Computed values

r2SCAN+rVV10 run on Si₃Ge(112) [diamond structure (110)]/AlSb(110) junction finished: work of separation = 1.55 J/m², shortest distance across = 2.40 Å, interface dipole = 0.675 eV
r2SCAN+rVV10 run on CsHgF₃(110)/YF₃(111) junction finished: work of separation = 1.17 J/m², shortest distance across = 2.16 Å, interface dipole = -0.323 eV
r2SCAN+rVV10 run on CaTiO₃(010)/NaN₃(011̄2) junction finished: work of separation = 0.751 J/m², shortest distance across = 2.27 Å, interface dipole = 1.37 eV
r2SCAN+rVV10 run on TlCl(100)/CuBSe₂(101) junction finished: work of separation = 0.526 J/m², shortest distance across = 2.23 Å, interface dipole = -0.796 eV
r2SCAN+rVV10 run on NaI(100)/MgTe(101̄0) junction finished: work of separation = 0.235 J/m², shortest distance across = 2.96 Å, interface dipole = -1.13 eV
r2SCAN+rVV10 run on GeAsSe(001)/hexagonal CdSe(112̄0) junction finished: work of separation = 0.225 J/m², shortest distance across = 3.48 Å, interface dipole = -0.0692 eV
r2SCAN+rVV10 run on CrO₂(100)/ScPt₃(100) junction finished: work of separation = 3.15 J/m², shortest distance across = 1.97 Å, contact potential = 1.87 eV
r2SCAN+rVV10 run on β-W(110)/TiAl(101) junction finished: work of separation = 4.48 J/m², shortest distance across = 2.61 Å, contact potential = 0.366 eV
r2SCAN+rVV10 run on Au(110)/TiCoSb(110) junction (remark: this method failed a lab check: work of separation) finished: work of separation = 2.71 J/m²
r2SCAN+rVV10 run on Ni(111) on ZrO2(001) (tetragonal zirconia structure) (remark: this method failed a lab check: a work of adhesion's change between two substrates) finished: work of separation = 1.44 J/m², work of adhesion (at most twice the metal's surface energy) = 1.44 J/m², contact angle = 115 degrees; vs measured: Ni on ZrO2: work of adhesion = 0.9 J/m² (liquid metal)
r2SCAN+rVV10 run on Fm-3m HfC(100) on Fm-3m CaO(100) (remark: this method failed a lab check: work of separation) finished: work of separation = 2.38 J/m²
r2SCAN+rVV10 run on Nb(110)/Cu₃TaS₄(110) junction (remark: this method failed a lab check: work of separation) finished: work of separation = 2.74 J/m²